{"compound": "Rb3Ag2CaBr9", "space_group": "P-3m1", "method": "r2SCAN+rVV10", "perceptual lightness L*": 40, "a*": 6, "color parameter b*": 38, "CIE 1976 a,b chroma": 38}
{"compound": "BaPt4P6", "space_group": "C2/c", "method": "r2SCAN", "formation enthalpy [eV atom⁻¹]": -0.91}
{"compound": "In14SnBi", "space_group": "P4/mmm", "method": "r2SCAN", "interband imaginary permittivity ε″ at 3 eV": 5.7, "interband imaginary permittivity ε″ at 5 eV": 1.2}
{"compound": "La2RuIr3Sb4", "space_group": "P-4m2", "method": "r2SCAN", "perceptual lightness L*": 74, "a*": -2, "color parameter b*": 7, "CIE 1976 a,b chroma": 8}
{"compound": "Ba4YFe3O12", "space_group": "P-1", "method": "r2SCAN+U", "number of electrons in occupied 5p states per Ba atom": 5.9, "centroid of the occupied Ba 5p PDOS (E_VBM = 0) [eV]": -11.36, "number of electrons in occupied 4d states per Y atom": 1.4, "centroid of the occupied Y 4d PDOS (E_VBM = 0) [eV]": -3.18, "number of electrons in occupied 3d states per Fe atom": 5.7, "centroid of the occupied Fe 3d PDOS (E_VBM = 0) [eV]": -5.75}
{"compound": "Ta4V2C3S3", "space_group": "C2/c", "method": "r2SCAN", "number of electrons in occupied 5d states per Ta atom": 3.9, "barycentre of the filled part of the Ta 5d band referenced to the Fermi energy [eV]": -4.60, "number of electrons in occupied 3d states per V atom": 3.9, "barycentre of the filled part of the V 3d band referenced to the Fermi energy [eV]": -2.76, "number of electrons in occupied 2p states per C atom": 3.4, "barycentre of the filled part of the C 2p band referenced to the Fermi energy [eV]": -5.17}
{"compound": "Sc2Cu3Al", "space_group": "P6_3/mmc", "method": "r2SCAN", "rigidity modulus [GPa]": 56.7, "Young's modulus (Y) [GPa]": 145, "Poisson's ratio": 0.28, "mass per unit volume [g/cm³]": 5.52, "B [GPa]": 111, "universal anisotropy index A^U": 0.23}
{"compound": "ScAuZn4", "space_group": "P6/mmm", "method": "r2SCAN", "real part of the dielectric function at 633 nm": -7.1, "imaginary part of the dielectric function at 633 nm": 17}